Simulation summary

With revPBE, we obtain for an ultrathin sheet of ZrSnTi<sub>2</sub>Se<sub>8</sub> (remark: doubtful: it includes the strain energy of another functional's geometry) a mixing enthalpy ΔH<sub>mix</sub> with respect to ZrTiSe<sub>4</sub> and SnTiSe<sub>4</sub> in the same 2D structure of 12.56 meV per atom.